Simulation summary

| Crystal | System | Method | Remark | ΔE_ads for the molecularly adsorbed state (negative = stable) [eV] |
|---|---|---|---|---|
| bare Ru(0001) | RuO4 adsorbed on a full inhibitor layer of trimethoxy(propyl)silane (bound by Si(nPr)(OMe)3 → SiC6H15O3* + ½ H2; 1.9 per nm²), less one molecule per cell,, 1.57 nm² cell | r²SCAN+rVV10 | not checked against measurements | -4.78 |
| bare Mo(110) | methoxytrimethylsilane adsorbed, 1.12 nm² cell | rev-vdW-DF2//r²SCAN+rVV10 | this method missed its lab check on desorption | -0.85 |
| amorphous Si₃N₄ surface with 4.3 NH₂ nm⁻² and 4.3 NH nm⁻² | WCl5 adsorbed, 1.16 nm² cell | r²SCAN+rVV10 | not checked against measurements; includes a surface proton's move; one patch of a glass that a learned potential made; the slab has a lower form | -2.28 |
| amorphous SiO2 with 4.1 OH per nm² | MoCl5 adsorbed on a full inhibitor layer of benzotriazole (bound by benzotriazole + OH* → C6H4N3* + H2O; 2.1 per nm²), less one molecule per cell,, 1.45 nm² cell | optB88-vdW//r²SCAN+rVV10 | not checked against measurements; one patch of a glass that a learned potential made; the reference layer relaxed to a lower form; the slab has a lower form | -1.09 |
| clean (100) facet of Cu | tetrakis(ethylmethylamido)hafnium adsorbed, 1.01 nm² cell | RPBE//r²SCAN+rVV10 | not checked against measurements; crowded by its periodic images | 1.67 |
| bare W(110) | HfI4 adsorbed on a full inhibitor layer of aniline (bound by aniline → C6H6N* + ½ H2; 2.0 per nm²), 1.48 nm² cell | optB88-vdW//r²SCAN+rVV10 | not checked against measurements; the inhibitors move aside, over an unknown barrier | -2.74 |
| OH-terminated amorphous HfO₂ (6.7 OH nm⁻²) | tetrakis(dimethylamido)hafnium adsorbed on a full inhibitor layer of methanesulfonic acid (bound by MeSO3H + OH* → CH3SO3* + H2O; 4.2 per nm²), 1.19 nm² cell | HSE06-D3(BJ)//r²SCAN+rVV10 | not checked against measurements; one patch of a glass that a learned potential made | -0.94 |
| Ge(100)-(2×1), with one H on each dimer atom | PCl3 adsorbed, 1.28 nm² cell | rev-vdW-DF2//r²SCAN+rVV10 | not checked against measurements | -0.28 |
| clean TiN(100) | tetrakis(dimethylamido)hafnium adsorbed on a full inhibitor layer of acetic acid (bound by AcOH → C2H3O2* + ½ H2; 5.6 per nm²), less one molecule per cell,, 1.78 nm² cell | r²SCAN+rVV10 | not checked against measurements; its electronic state is in doubt | -1.22 |
| amorphous TiO2 with 4.1 OH per nm² | tetrakis(dimethylamido)hafnium adsorbed, 1.46 nm² cell | HSE06-D3(BJ)//r²SCAN+rVV10 | not checked against measurements; one patch of a glass that a learned potential made | -2.49 |
| OH-terminated amorphous Al₂O₃ (7.2 OH nm⁻²) | tricarbonyl(1,3-cyclohexadiene)ruthenium adsorbed, 1.11 nm² cell | ωB97M-V//r²SCAN+rVV10 | not checked against measurements; one patch of a glass that a learned potential made; the slab has a lower form | -0.96 |
| hydroxylated m-ZrO₂(-111) with 4.5 × 10¹⁴ bridging OH/cm² | MoO2Br2 adsorbed, 1.33 nm² cell | HSE06-D3(BJ)//r²SCAN+rVV10 | not checked against measurements; includes a rearrangement of the surface; the adsorbed molecule has a nearly broken bond | -2.95 |